Computed values

Q: What does DFT (r2SCAN) give for an O atom (bonded to 4 In; 2.80 Å from the defect) at interstitial H (charge -1; as H on metal; nearest metals In at 2.0 Å, In at 2.1 Å, In at 2.4 Å, In at 2.8 Å and In at 3.3 Å) in amorphous In2O3 (remark: not checked against measurements; a learned potential made the glass; usually not the lowest form at this charge; without the cell's charged background, about 0.2 eV higher per unit of positive charge; with the core hole its sign may differ)?
A: The O 1s XPS binding energy shift (initial-state approximation) referenced to the mean of all O sites in the defect-free film is -0.37 eV and the initial-state contribution to the O 1s binding energy shift, referenced to the same atom with no defect present is -0.12 eV.

Q: What does DFT (r2SCAN) give for an O atom (neighbours Zn at 1.91 Å (which has 4 O), Zn at 1.94 Å (4 O), Zn at 2.00 Å (4 O), Zn at 2.01 Å (3 O); 2.55 Å from the defect) at interstitial H (charge -1; as H on metal; nearest metals Zn at 1.7 Å, Zn at 1.8 Å, Zn at 2.2 Å, Zn at 2.7 Å and Zn at 2.7 Å) in amorphous InZnO_x (In/Zn = 1/5) (remark: not checked against measurements; a learned potential made the glass; usually not the lowest form at this charge; without the cell's charged background, about 0.2 eV higher per unit of positive charge; with the core hole its sign may differ)?
A: The O 1s XPS binding energy shift (initial-state approximation) referenced to the mean of all O sites in the defect-free film is 0.07 eV and the initial-state contribution to the O 1s binding energy shift, referenced to the same atom with no defect present is -0.51 eV.

Q: What does DFT (r2SCAN) give for an O atom (bonded to 4 In; 3.11 Å from the defect) at interstitial H (charge -1; as H on metal; nearest metals In at 1.8 Å, In at 1.9 Å, In at 3.0 Å, In at 3.5 Å and Zn at 3.6 Å) in amorphous In-Zn oxide (In:Zn = 5:1) (remark: not checked against measurements; a learned potential made the glass; usually not the lowest form at this charge; without the cell's charged background, about 0.2 eV higher per unit of positive charge; with the core hole its sign may differ)?
A: The O 1s XPS binding energy shift (initial-state approximation) referenced to the mean of all O sites in the defect-free film is -0.11 eV and the initial-state contribution to the O 1s binding energy shift, referenced to the same atom with no defect present is 0.09 eV.

Task: estimate the DFT (r2SCAN) result for an O atom (neighbours Zn at 1.97 Å (which has 4 O), Zn at 2.08 Å (5 O), In at 2.17 Å (6 O), Zn at 2.37 Å (4 O); 2.57 Å from the defect) at interstitial H (charge -1; as H on metal; nearest metals Zn at 1.6 Å, In at 1.8 Å, Zn at 2.3 Å, Zn at 3.3 Å and In at 3.4 Å) in amorphous InZnO_x (In/Zn = 1/2) (remark: not checked against measurements; a learned potential made the glass; usually not the lowest form at this charge; without the cell's charged background, about 0.2 eV higher per unit of positive charge; with the core hole its sign may differ).
Answer: O 1s XPS binding energy shift (initial-state approximation) referenced to the mean of all O sites in the defect-free film -0.52 eV and initial-state contribution to the O 1s binding energy shift, referenced to the same atom with no defect present -0.63 eV

Q: What does DFT (r2SCAN) give for an O atom (bonded to 2 In and 2 Zn; to 2 In, 1 Ga and 1 Zn without the defect; 2.41 Å from the defect) at an O vacancy (charge 0; the missing O was bonded to 1 In and 3 Zn; nearest metals Zn at 1.5 Å, In at 1.9 Å, Zn at 2.3 Å, Zn at 2.5 Å and Zn at 3.7 Å) in amorphous In-Ga-Zn-O (In:Ga:Zn = 2:1:2) (remark: not checked against measurements; a learned potential made the glass; with the core hole its sign may differ)?
A: The O 1s XPS binding energy shift (initial-state approximation) referenced to the mean of all O sites in the defect-free film is -0.49 eV and the initial-state contribution to the O 1s binding energy shift, referenced to the same atom with no defect present is -0.26 eV.

Q: What does DFT (r2SCAN) give for an O atom (bonded to 2 In and 2 Zn; 2.89 Å from the defect) at interstitial H (charge -1; as a hydroxyl; nearest metals In at 2.6 Å, Zn at 2.6 Å, In at 2.6 Å, In at 2.9 Å and Zn at 2.9 Å) in amorphous InZnO_x (In/Zn = 1/1) (remark: not checked against measurements; a learned potential made the glass; metals trap two of the electrons, and in HSE06 such forms are almost never as stable as charge +1; includes a lasting rearrangement of the glass; without the cell's charged background, about 0.2 eV higher per unit of positive charge; with the core hole its sign may differ)?
A: The O 1s XPS binding energy shift (initial-state approximation) referenced to the mean of all O sites in the defect-free film is 0.44 eV and the initial-state contribution to the O 1s binding energy shift, referenced to the same atom with no defect present is 0.22 eV.

Task: estimate the DFT (r2SCAN) result for an O atom (bonded to 1 In and 2 Zn; 2.76 Å from the defect) at interstitial H (charge +1; as a hydroxyl; nearest metals Zn at 2.3 Å, Zn at 2.5 Å, In at 2.8 Å, In at 2.8 Å and In at 3.0 Å) in amorphous InZnO_x (In/Zn = 1/3) (remark: not checked against measurements; a learned potential made the glass; includes a lasting rearrangement of the glass; without the cell's charged background, about 0.2 eV higher per unit of positive charge; with the core hole its sign may differ).
Answer: O 1s XPS binding energy shift (initial-state approximation) referenced to the mean of all O sites in the defect-free film -0.20 eV and initial-state contribution to the O 1s binding energy shift, referenced to the same atom with no defect present -0.03 eV

Task: estimate the DFT (r2SCAN) result for an O atom (bonded to 3 In and 1 Zn; 3.11 Å from the defect) at an O vacancy (charge +2; the missing O was bonded to 2 In and 2 Zn; nearest metals Zn at 2.1 Å, In at 2.2 Å, In at 2.3 Å, Zn at 2.4 Å and Zn at 3.2 Å) in amorphous In-Ga-Zn oxide (In:Ga:Zn = 5:1:6) (remark: not checked against measurements; a learned potential made the glass; without the cell's charged background, about 0.2 eV higher per unit of positive charge; with the core hole its sign may differ).
Answer: O 1s XPS binding energy shift (initial-state approximation) referenced to the mean of all O sites in the defect-free film 0.06 eV and initial-state contribution to the O 1s binding energy shift, referenced to the same atom with no defect present 0.08 eV

Task: estimate the DFT (r2SCAN) result for an O atom (bonded to 1 Ga and 2 Zn; 3.14 Å from the defect) at interstitial H (charge +1; as a hydroxyl; nearest metals Ga at 2.4 Å, Ga at 2.6 Å, Ga at 2.8 Å, In at 3.1 Å and Zn at 3.1 Å) in amorphous In-Ga-Zn-O (In:Ga:Zn = 2:1:1) (remark: not checked against measurements; a learned potential made the glass; without the cell's charged background, about 0.2 eV higher per unit of positive charge; with the core hole its sign may differ).
Answer: O 1s XPS binding energy shift (initial-state approximation) referenced to the mean of all O sites in the defect-free film -0.42 eV and initial-state contribution to the O 1s binding energy shift, referenced to the same atom with no defect present 0.11 eV

Q: What does DFT (r2SCAN) give for an O atom (bonded to 1 Ga and 2 Zn; 2.74 Å from the defect) at interstitial H (charge +1; as a hydroxyl; nearest metals Zn at 2.3 Å, Ga at 2.5 Å, Ga at 2.6 Å, Zn at 2.7 Å and Ga at 3.1 Å) in amorphous In-Ga-Zn-O (In:Ga:Zn = 1:3:6) (remark: not checked against measurements; a learned potential made the glass; without the cell's charged background, about 0.2 eV higher per unit of positive charge; with the core hole its sign may differ)?
A: The O 1s XPS binding energy shift (initial-state approximation) referenced to the mean of all O sites in the defect-free film is -0.11 eV and the initial-state contribution to the O 1s binding energy shift, referenced to the same atom with no defect present is 0.00 eV.

Q: What does DFT (r2SCAN) give for an O atom (bonded to 2 In and 2 Ga; 2.85 Å from the defect) at an O vacancy holding two H (charge +2; as one H on metal and a hydroxyl; the missing O was bonded to 2 In and 2 Ga; nearest metals Ga at 1.9 Å, In at 2.2 Å, In at 2.3 Å, Ga at 3.3 Å and Ga at 3.5 Å) in amorphous InGaO_x (In/Ga = 2/1) (remark: not checked against measurements; a learned potential made the glass; without the cell's charged background, about 0.2 eV higher per unit of positive charge; with the core hole its sign may differ)?
A: The O 1s XPS binding energy shift (initial-state approximation) referenced to the mean of all O sites in the defect-free film is 0.41 eV and the initial-state contribution to the O 1s binding energy shift, referenced to the same atom with no defect present is 0.02 eV.

Q: What does DFT (r2SCAN) give for an O atom (bonded to 3 In and 1 Zn; to 4 In and 1 Zn without the defect; 2.65 Å from the defect) at interstitial H (charge -1; as a hydroxyl; nearest metals Zn at 2.3 Å, In at 2.5 Å, In at 2.7 Å, In at 2.8 Å and In at 2.9 Å) in amorphous InZnO_x (In/Zn = 2/1) (remark: not checked against measurements; a learned potential made the glass; it may ionize in a larger cell; metals trap two of the electrons, and in HSE06 such forms are almost never as stable as charge +1; without the cell's charged background, about 0.2 eV higher per unit of positive charge; with the core hole its sign may differ)?
A: The O 1s XPS binding energy shift (initial-state approximation) referenced to the mean of all O sites in the defect-free film is 0.13 eV and the initial-state contribution to the O 1s binding energy shift, referenced to the same atom with no defect present is 0.05 eV.